According to r²SCAN, rocksaline MgMoN2 has a temperature coefficient of the band gap at room temperature of -0.14 meV/K, a ΔEg(ZPR) of -93 meV, a vibrational correction to the energy gap at room temperature including zero-point motion of -113 meV, a change in band gap from 0 to 300 K of -20 meV and a directionally averaged high-frequency permittivity of 11.20.
At the r²SCAN level, wurtzite-stannite Cu2MgSiS4 shows a thermal-expansion term (dE_g/dT)_TE at room temperature of -0.15 meV/K, a zero-point lattice expansion (ZPLE) contribution to the band gap ZPR of -38 meV and a ΔEg(300 K) from thermal expansion (incl. zero-point) of -62 meV.
According to r²SCAN, Sr2BN2F [Pnma] has a temperature coefficient of the band gap at room temperature of -0.95 meV/K, a ΔEg(ZPR) of -405 meV, a vibrational correction to the energy gap at room temperature including zero-point motion of -566 meV, a change in band gap from 0 to 300 K of -161 meV and a directionally averaged high-frequency permittivity of 3.40.
At the r²SCAN level, theta-alumina [C2/m] shows a thermal-expansion term (dE_g/dT)_TE at room temperature of -0.16 meV/K, a zero-point lattice expansion (ZPLE) contribution to the band gap ZPR of -91 meV and a ΔEg(300 K) from thermal expansion (incl. zero-point) of -112 meV.
At the r²SCAN level, GaAlP2 [R3m] shows a temperature coefficient of the band gap at room temperature of -0.33 meV/K, a ΔEg(ZPR) of -76 meV, a vibrational correction to the energy gap at room temperature including zero-point motion of -142 meV, a change in band gap from 0 to 300 K of -66 meV and a directionally averaged high-frequency permittivity of 8.30.
At the r²SCAN level, digallium pentatelluride [I4/m] shows a thermal-expansion term (dE_g/dT)_TE at room temperature of 0.11 meV/K, a zero-point lattice expansion (ZPLE) contribution to the band gap ZPR of 8 meV and a ΔEg(300 K) from thermal expansion (incl. zero-point) of 35 meV.
At the r²SCAN level, Mg2SeS [R-3m] shows an explicit (electron-phonon) part of the temperature derivative of the energy gap at room temperature of -0.40 meV/K, a zero-point vibrational correction to the bandgap without lattice expansion of -166 meV and a constant-volume vibrational band-gap renormalisation at room temperature of -232 meV.
According to r²SCAN, MgZnTe2 [I-42d] has a temperature coefficient of the band gap at room temperature of -0.65 meV/K, a ΔEg(ZPR) of -88 meV, a vibrational correction to the energy gap at room temperature including zero-point motion of -235 meV, a change in band gap from 0 to 300 K of -147 meV and a directionally averaged high-frequency permittivity of 6.20.
According to r²SCAN, MgZn2Te3 [Cc] has a temperature coefficient of the band gap at room temperature of -0.57 meV/K, a ΔEg(ZPR) of -79 meV, a vibrational correction to the energy gap at room temperature including zero-point motion of -208 meV, a change in band gap from 0 to 300 K of -129 meV and a directionally averaged high-frequency permittivity of 6.70.
According to r²SCAN, Cu2Ga2Te3Se [C2] has an explicit (electron-phonon) part of the temperature derivative of the energy gap at room temperature of -0.13 meV/K, a zero-point vibrational correction to the bandgap without lattice expansion of -18 meV and a constant-volume vibrational band-gap renormalisation at room temperature of -47 meV.
According to r²SCAN, HgP2 [R3m] has an explicit (electron-phonon) part of the temperature derivative of the energy gap at room temperature of -0.61 meV/K, a zero-point vibrational correction to the bandgap without lattice expansion of -62 meV and a constant-volume vibrational band-gap renormalisation at room temperature of -214 meV.
At the r²SCAN level, kesterite CZTS shows an explicit (electron-phonon) part of the temperature derivative of the energy gap at room temperature of -0.12 meV/K, a zero-point vibrational correction to the bandgap without lattice expansion of -44 meV and a constant-volume vibrational band-gap renormalisation at room temperature of -63 meV.
According to r²SCAN, In7AlAs8 [F-43m] has a thermal-expansion term (dE_g/dT)_TE at room temperature of -0.08 meV/K, a zero-point lattice expansion (ZPLE) contribution to the band gap ZPR of -19 meV and a ΔEg(300 K) from thermal expansion (incl. zero-point) of -30 meV.
At the r²SCAN level, CuGa3As2Te2 [P-4m2] shows a thermal-expansion term (dE_g/dT)_TE at room temperature of -0.13 meV/K, a zero-point lattice expansion (ZPLE) contribution to the band gap ZPR of -24 meV and a ΔEg(300 K) from thermal expansion (incl. zero-point) of -47 meV.
At the r²SCAN level, Sn3GeO8 [Immm] shows an explicit (electron-phonon) part of the temperature derivative of the energy gap at room temperature of -0.36 meV/K, a zero-point vibrational correction to the bandgap without lattice expansion of -317 meV and a constant-volume vibrational band-gap renormalisation at room temperature of -368 meV.
At the r²SCAN level, SrSi2O5 [Cmce] shows a temperature coefficient of the band gap at room temperature of -0.88 meV/K, a ΔEg(ZPR) of -738 meV, a vibrational correction to the energy gap at room temperature including zero-point motion of -881 meV, a change in band gap from 0 to 300 K of -143 meV and a directionally averaged high-frequency permittivity of 3.20.
According to r²SCAN, wurtzite AlN [P63mc] has an explicit (electron-phonon) part of the temperature derivative of the energy gap at room temperature of -0.43 meV/K, a zero-point vibrational correction to the bandgap without lattice expansion of -389 meV and a constant-volume vibrational band-gap renormalisation at room temperature of -451 meV.
At the r²SCAN level, Rb2HgS2 [Pbcm] shows an explicit (electron-phonon) part of the temperature derivative of the energy gap at room temperature of -1.44 meV/K, a zero-point vibrational correction to the bandgap without lattice expansion of -242 meV and a constant-volume vibrational band-gap renormalisation at room temperature of -580 meV.
According to r²SCAN, cadmium cyanamide [R-3m] has an explicit (electron-phonon) part of the temperature derivative of the energy gap at room temperature of -0.91 meV/K, a zero-point vibrational correction to the bandgap without lattice expansion of -377 meV and a constant-volume vibrational band-gap renormalisation at room temperature of -536 meV.
At the r²SCAN level, Zr3O3N2 [Cmcm] shows a thermal-expansion term (dE_g/dT)_TE at room temperature of -0.02 meV/K, a zero-point lattice expansion (ZPLE) contribution to the band gap ZPR of -9 meV and a ΔEg(300 K) from thermal expansion (incl. zero-point) of -11 meV.
According to r²SCAN, Dy2O3 [P-3m1] (remark: 4f levels left out) has an explicit (electron-phonon) part of the temperature derivative of the energy gap at room temperature of -0.55 meV/K, a zero-point vibrational correction to the bandgap without lattice expansion of -409 meV and a constant-volume vibrational band-gap renormalisation at room temperature of -487 meV.
According to r²SCAN, GaAl7O12 [R-3] has a thermal-expansion term (dE_g/dT)_TE at room temperature of -0.24 meV/K, a zero-point lattice expansion (ZPLE) contribution to the band gap ZPR of -123 meV and a ΔEg(300 K) from thermal expansion (incl. zero-point) of -155 meV.
Experiment gives SiO2 (P3221) an electronic permittivity of 2.4 (α-quartz). At the r²SCAN level, alpha-quartz silica [P3221] shows a temperature coefficient of the band gap at room temperature of -0.78 meV/K, a ΔEg(ZPR) of -744 meV, a vibrational correction to the energy gap at room temperature including zero-point motion of -870 meV, a change in band gap from 0 to 300 K of -126 meV and a directionally averaged high-frequency permittivity of 2.40.
At the r²SCAN level, dolomite calcium magnesium carbonate shows a thermal-expansion term (dE_g/dT)_TE at room temperature of -0.06 meV/K, a zero-point lattice expansion (ZPLE) contribution to the band gap ZPR of -14 meV and a ΔEg(300 K) from thermal expansion (incl. zero-point) of -25 meV.
According to r²SCAN, rhombohedral boron carbide has a temperature coefficient of the band gap at room temperature of -0.17 meV/K, a ΔEg(ZPR) of -245 meV, a vibrational correction to the energy gap at room temperature including zero-point motion of -263 meV, a change in band gap from 0 to 300 K of -18 meV and a directionally averaged high-frequency permittivity of 7.80.
At the r²SCAN level, orthorhombic ZnGeN2 [Pna21] shows an explicit (electron-phonon) part of the temperature derivative of the energy gap at room temperature of -0.29 meV/K, a zero-point vibrational correction to the bandgap without lattice expansion of -197 meV and a constant-volume vibrational band-gap renormalisation at room temperature of -242 meV.
According to r²SCAN, β-gallium oxide [C2/m] has a thermal-expansion term (dE_g/dT)_TE at room temperature of -0.20 meV/K, a zero-point lattice expansion (ZPLE) contribution to the band gap ZPR of -74 meV and a ΔEg(300 K) from thermal expansion (incl. zero-point) of -105 meV.
At the r²SCAN level, Ba3Ge2B6O16 [P-1] shows a thermal-expansion term (dE_g/dT)_TE at room temperature of -0.09 meV/K, a zero-point lattice expansion (ZPLE) contribution to the band gap ZPR of -31 meV and a ΔEg(300 K) from thermal expansion (incl. zero-point) of -49 meV.
At the r²SCAN level, CaZn2As2 [P-3m1] shows a temperature coefficient of the band gap at room temperature of -0.19 meV/K, a ΔEg(ZPR) of -47 meV, a vibrational correction to the energy gap at room temperature including zero-point motion of -84 meV, a change in band gap from 0 to 300 K of -37 meV and a directionally averaged high-frequency permittivity of 10.80.
According to r²SCAN, Ba2GeSe4 [P21/m] has a thermal-expansion term (dE_g/dT)_TE at room temperature of 0.16 meV/K, a zero-point lattice expansion (ZPLE) contribution to the band gap ZPR of -3 meV and a ΔEg(300 K) from thermal expansion (incl. zero-point) of 6 meV.
According to r²SCAN, Ca2Ga2SiO6(OH)2 [I-42m] has a thermal-expansion term (dE_g/dT)_TE at room temperature of -0.04 meV/K, a zero-point lattice expansion (ZPLE) contribution to the band gap ZPR of -21 meV and a ΔEg(300 K) from thermal expansion (incl. zero-point) of -25 meV.
At the r²SCAN level, scandium aluminate perovskite shows a temperature coefficient of the band gap at room temperature of -0.59 meV/K, a ΔEg(ZPR) of -682 meV, a vibrational correction to the energy gap at room temperature including zero-point motion of -764 meV, a change in band gap from 0 to 300 K of -82 meV and a directionally averaged high-frequency permittivity of 4.10.